Q: What does r2SCAN+rVV10 give for substitutional antimony on the sulfur site (3-fold site) in Cs2PbZn2S4 [C2/m] (1 in 12) (remark: doubtful: it includes the strain energy of another functional's geometry)?
A: The substitution energy is 2.8 eV.

Task: estimate the PBEsol result for substitutional platinum on the mercury site in wurtz-stannite Cu2HgSiS4 (1 in 4).
Answer: substitution energy 1.1 eV

Task: estimate the PET-OMAD-S (machine-learned potential) result for Nb substituting for Sc in Sc2PdCu2 [P4/mbm] (1 in 12).
Answer: substitution energy 1.1 eV

Task: estimate the PBEsol result for substitutional rhodium on the aluminum site in chalcopyrite copper aluminum telluride (1 in 8) (remark: doubtful).
Answer: substitution energy 1.4 eV

Task: estimate the r2SCAN result for substitutional tin on the gallium site (site 1 of 7) in Ga7P2Sb5 [Cm] (1 in 21).
Answer: substitution energy 1.2 eV

Task: estimate the r2SCAN result for In substituting for Ag (next to 12 Ag) in Ag2Al [P4/nmm] (1 in 16).
Answer: substitution energy -0.2 eV

Task: estimate the HSE06 result for substitutional yttrium on the barium site (site 1 of 2) in barium titanium oxide (BaTiO3) [C222_1] (1 in 6) (remark: doubtful: it includes the strain energy of another functional's geometry).
Answer: substitution energy 0.2 eV

Task: estimate the LDA result for N substituting for O (next to 1 Ge, 1 Hf and 1 Sn) in HfSnGe2O8 [C2/m] (1 in 24) (remark: doubtful: it includes the strain energy of another functional's geometry).
Answer: substitution energy 5.1 eV

Task: estimate the PET-OMat-S (machine-learned potential) result for Cu substituting for Fe (site 2 of 5) in Fe7CoB4 [Amm2] (1 in 21).
Answer: substitution energy 1.1 eV

Q: What does HSE06 give for substitutional silver on the ruthenium site in SrRuIrSi2 [I-4m2] (1 in 5)?
A: The substitution energy is 2.1 eV.

Task: estimate the PBEsol result for substitutional scandium on the yttrium site in Y2NbIr3 [P6_3/mmc] (1 in 12).
Answer: substitution energy 0.0 eV

Q: What does vdW-DF3-opt2 give for Bi substituting for Ir in Nb3Ir [Pm-3n] (1 in 8)?
A: The substitution energy is 2.4 eV.